- BaCaGaGe [Amm2, #38]: DFT-r2SCAN mean atoms-in-molecules (AIM) basin volume for Ba 31.2 Å^3, mean atoms-in-molecules (AIM) basin volume for Ca 17.7 Å^3, mean atoms-in-molecules (AIM) basin volume for Ga 36.9 Å^3, mean atoms-in-molecules (AIM) basin volume for Ge 37.4 Å^3
- BiMn2O6Tl [R3, #146]: r²SCAN+U mean atoms-in-molecules (AIM) basin volume for Tl 16.0 Å^3, mean atoms-in-molecules (AIM) basin volume for Bi 17.1 Å^3, mean atoms-in-molecules (AIM) basin volume for Mn 7.9 Å^3, mean atoms-in-molecules (AIM) basin volume for O 11.9 Å^3
- K3As2Te4 [C2/c]: r²SCAN+rVV10 mean atoms-in-molecules (AIM) basin volume for K 23.5 Å^3, mean atoms-in-molecules (AIM) basin volume for As 25.5 Å^3, mean atoms-in-molecules (AIM) basin volume for Te 54.5 Å^3
- Fe3Pd12Pt [P4/mmm]: DFT-r2SCAN mean atoms-in-molecules (AIM) basin volume for Fe 10.7 Å^3, mean atoms-in-molecules (AIM) basin volume for Pd 15.3 Å^3, mean atoms-in-molecules (AIM) basin volume for Pt 17.2 Å^3
- AsO4Pt [I41md, #109]: DFT-r2SCAN mean atoms-in-molecules (AIM) basin volume for Pt 13.0 Å^3, mean atoms-in-molecules (AIM) basin volume for As 7.8 Å^3, mean atoms-in-molecules (AIM) basin volume for O 11.0 Å^3
- H3NaRa [Pm-3m, #221]: DFT-r2SCAN mean atoms-in-molecules (AIM) basin volume for Na 8.3 Å^3, mean atoms-in-molecules (AIM) basin volume for Ra 32.1 Å^3, mean atoms-in-molecules (AIM) basin volume for H 13.7 Å^3
- As2BaPd2 [I4/mmm, #139]: DFT-r2SCAN mean atoms-in-molecules (AIM) basin volume for Ba 24.4 Å^3, mean atoms-in-molecules (AIM) basin volume for Pd 20.1 Å^3, mean atoms-in-molecules (AIM) basin volume for As 20.8 Å^3
- Au6Cs4S5 [P31m, #157]: r²SCAN+rVV10 mean atoms-in-molecules (AIM) basin volume for Cs 36.9 Å^3, mean atoms-in-molecules (AIM) basin volume for Au 30.4 Å^3, mean atoms-in-molecules (AIM) basin volume for S 28.4 Å^3
- CaTe5Y4 [I4/m, #87]: r²SCAN+rVV10 mean atoms-in-molecules (AIM) basin volume for Ca 14.1 Å^3, mean atoms-in-molecules (AIM) basin volume for Y 17.4 Å^3, mean atoms-in-molecules (AIM) basin volume for Te 41.8 Å^3
- ytterbium [Fm-3m, #225]: DFT-r2SCAN mean atoms-in-molecules (AIM) basin volume for Yb 35.1 Å^3
- MoO8P2 [P21212, #18]: r²SCAN+rVV10 mean atoms-in-molecules (AIM) basin volume for Mo 9.4 Å^3, mean atoms-in-molecules (AIM) basin volume for P 2.7 Å^3, mean atoms-in-molecules (AIM) basin volume for O 15.2 Å^3
- Rh2SiZn [Fm-3m, #225]: DFT-r2SCAN mean atoms-in-molecules (AIM) basin volume for Rh 15.5 Å^3, mean atoms-in-molecules (AIM) basin volume for Zn 9.5 Å^3, mean atoms-in-molecules (AIM) basin volume for Si 10.7 Å^3